Simulation summary

## amorphous HfO2 with 6.7 OH per 100 Å² of surface, reaction [C4H9S]* + LaCp3 → C5H5* + [C4H9S]La(C5H5)2* (LaCp3 = tris(cyclopentadienyl)lanthanum) at a full inhibitor layer of butanethiol (bound by BuSH + OH* → C4H9S* + H2O; 3.3 per nm²), 1.19 nm² supercell, gas pressure 10 Pa
transition-state theory on r2SCAN+rVV10 results
remark: not checked against measurements; an unconfirmed saddle; one patch of a glass that a learned potential made; with estimated vibrations
k_B T² d ln k/dT for the reaction from the adsorbed state at 250 °C: 1.26 eV
lg(A/s⁻¹) for the forward reaction of the adsorbed reactant, T = 250 °C: 13.1
base-10 logarithm of the unimolecular rate constant from the adsorbed state in s⁻¹ at 250 °C: 1.0
log10 of forward reaction events per site per second at 250 °C, disregarding the reverse reaction: -2.5

## pristine (100) surface of TiN, reaction RuO4 → RuO3* + O* at a full inhibitor layer of acetic acid (bound by AcOH → C2H3O2* + ½ H2; 5.6 per nm²), less one molecule per cell,, 1.78 nm² supercell, gas pressure 10 Pa
transition-state theory on rev-vdW-DF2//r2SCAN+rVV10 results
remark: not checked against measurements; an unconfirmed saddle; its electronic state is in doubt; with estimated vibrations
k_B T² d ln k/dT for the reaction from the adsorbed state at 250 °C: 0.75 eV
base-10 logarithm of the unimolecular rate constant from the adsorbed state in s⁻¹ at 250 °C: 6.0
common logarithm of the rate coefficient for the reverse process (per second) at 250 °C: 11.7
log10 of forward reaction events per site per second at 250 °C, disregarding the reverse reaction: 4.2

## amorphous SiO2 with 4.1 OH per nm², reaction O-[C3H9Si]* + TiBr4 → O-TiBr3* + [C3H9Si]Br at a full inhibitor layer of (dimethylamino)trimethylsilane (bound by SiMe3(NMe2) + H* → SiC3H9* + C2H7N; 2.8 per nm²), 1.45 nm² cell, gas at 10 Pa
transition-state theory on ωB97M-V//r2SCAN+rVV10 results
remark: not checked against measurements; one patch of a glass that a learned potential made; the slab has a lower form; with estimated vibrations
k_B T² d ln k/dT for the reaction from the adsorbed state at 400 °C: 1.79 eV
base-10 logarithm of the unimolecular rate constant from the adsorbed state in s⁻¹ at 400 °C: -1.3
common logarithm of the rate coefficient for the reverse process (per second) at 400 °C: 0.7
log10 of the reaction probability per impingement at T = 400 °C: -15.0

## clean W(110), reaction C2H5S* + H2O → C2H6S + OH* at a full inhibitor layer of diethyl sulfide (bound by Et2S → C2H5S* + C2H5*; 2.7 per nm²), 1.48 nm² supercell, gas pressure 10 Pa
transition-state theory on r2SCAN+rVV10 results
remark: this method missed its lab check on layers' densities and losses; the reference surface relaxed to a lower form
k_B T² d ln k/dT for the reaction from the adsorbed state at 250 °C: 0.59 eV
lg(A/s⁻¹) for the forward reaction of the adsorbed reactant, T = 250 °C: 10.7
base-10 logarithm of the unimolecular rate constant from the adsorbed state in s⁻¹ at 250 °C: 5.0
common logarithm of the rate coefficient for the reverse process (per second) at 250 °C: 10.9
Arrhenius activation energy for desorption of the gaseous product at 250 °C: 1.63 eV
log10 of the frequency factor for desorption of the gaseous product in s⁻¹ at 250 °C: 18.4

## a-Si3N4 with 4.3 NH2/nm² and 4.3 NH/nm², reaction C8H18O3P* + H2O → OctPO3H2 + OH* at a full inhibitor layer of octylphosphonic acid (bound by OctPO3H2 + NH2* → PC8H18O3* + NH3; 4.3 per nm²), 1.16 nm² supercell, gas pressure 10 Pa
transition-state theory on optB88-vdW//r2SCAN+rVV10 results
remark: r2SCAN+rVV10 missed its lab check on layers' densities and losses; its edge-sharing tetrahedra may be unusually reactive; one patch of a glass that a learned potential made; the slab has a lower form
k_B T² d ln k/dT for the reaction from the adsorbed state at 250 °C: 1.03 eV
base-10 logarithm of the unimolecular rate constant from the adsorbed state in s⁻¹ at 250 °C: 3.4
common logarithm of the rate coefficient for the reverse process (per second) at 250 °C: 3.9
Arrhenius activation energy for desorption of the gaseous product at 250 °C: 2.30 eV
log10 of the rate coefficient for desorption of the gaseous product in s⁻¹ at 250 °C: -0.2
log10 of the reaction probability per impingement at T = 250 °C: -17.3

## clean Cu(111), reaction [C6H6N]* + Ta(NtBu)(NMe2)3 → NMe2* + [C6H6N]Ta(NtBu)(NMe2)2 (Ta(NtBu)(NMe2)3 = (tert-butylimido)tris(dimethylamido)tantalum) at a full inhibitor layer of aniline (bound by aniline → C6H6N* + ½ H2; 5.4 per nm²), 1.48 nm² supercell, gas pressure 10 Pa
transition-state theory on rev-vdW-DF2//r2SCAN+rVV10 results
remark: not checked against measurements; a surface atom is drawn up, over an unknown barrier; an inhibitor lifts off the surface, over an unknown barrier; from a constrained structure, not a true saddle; the products lie above the transition state; with estimated vibrations
k_B T² d ln k/dT for the reaction from the adsorbed state at 250 °C: 1.55 eV
base-10 logarithm of the unimolecular rate constant from the adsorbed state in s⁻¹ at 250 °C: -3.8
common logarithm of the rate coefficient for the reverse process (per second) at 250 °C: 6.7
log10 of the reaction probability per impingement at T = 250 °C: -18.7

## Ge(100)-(2×1), with one H on each dimer atom, reaction Ge-H* + aniline → Ge-NHPh* + H2, 1.28 nm² cell, gas at 10 Pa
transition-state theory on rev-vdW-DF2//r2SCAN+rVV10 results
remark: this method missed its lab check on sticking probabilities; a lower path may exist; with estimated vibrations
k_B T² d ln k/dT for the reaction from the adsorbed state at 250 °C: 1.82 eV
base-10 logarithm of the unimolecular rate constant from the adsorbed state in s⁻¹ at 250 °C: -6.1
common logarithm of the rate coefficient for the reverse process (per second) at 250 °C: -2.2
log10 of the reaction probability per impingement at T = 250 °C: -19.8

## clean Ru(0001), reaction CoCp2 → C10H9Co* + H* (by C-H scission; CoCp2 = bis(cyclopentadienyl)cobalt) at a full inhibitor layer of acetic acid (bound by AcOH → C2H3O2* + ½ H2; 7.6 per nm²), less one molecule per cell,, 1.57 nm² supercell, gas pressure 10 Pa
transition-state theory on rev-vdW-DF2//r2SCAN+rVV10 results
remark: not checked against measurements; with estimated vibrations
k_B T² d ln k/dT for the reaction from the adsorbed state at 250 °C: 2.04 eV
base-10 logarithm of the unimolecular rate constant from the adsorbed state in s⁻¹ at 250 °C: -7.9
common logarithm of the rate coefficient for the reverse process (per second) at 250 °C: 13.0
log10 of the reaction probability per impingement at T = 250 °C: -22.5

## bare Mo(110), reaction ZnEt2 → ZnEt* + Et* (ZnEt2 = diethylzinc) at a full inhibitor layer of butanethiol (bound by BuSH → C4H9S* + ½ H2; 5.9 per nm²), 1.54 nm² cell, gas at 10 Pa
transition-state theory on rev-vdW-DF2//r2SCAN+rVV10 results
remark: not checked against measurements; from a constrained structure, not a true saddle; the inhibitors move aside, over an unknown barrier; the top may be a constrained point on the way into the layer; with estimated vibrations
k_B T² d ln k/dT for the reaction from the adsorbed state at 250 °C: 1.90 eV
base-10 logarithm of the unimolecular rate constant from the adsorbed state in s⁻¹ at 250 °C: -6.0
common logarithm of the rate coefficient for the reverse process (per second) at 250 °C: 3.4
log10 of forward reaction events per site per second at 250 °C, disregarding the reverse reaction: -16.4

## (0001) surface of wurtzite CoO bearing 5.7 bridging OH groups per square nanometre, representing cobalt native oxide, reaction O-H* + HfCl4 → O-HfCl3* + HCl at a full inhibitor layer of 3-hexyne (bound by hexyne + H* → C6H11*; 2.8 per nm²), less one molecule per cell,, 1.40 nm² supercell, gas pressure 10 Pa
transition-state theory on r2SCAN+rVV10 results
remark: not checked against measurements; from a constrained structure, not a true saddle; the products lie above the transition state; with estimated vibrations
k_B T² d ln k/dT for the reaction from the adsorbed state at 250 °C: 1.09 eV
lg(A/s⁻¹) for the forward reaction of the adsorbed reactant, T = 250 °C: 13.1
base-10 logarithm of the unimolecular rate constant from the adsorbed state in s⁻¹ at 250 °C: 2.6
log10 of the reaction probability per impingement at T = 250 °C: 0.0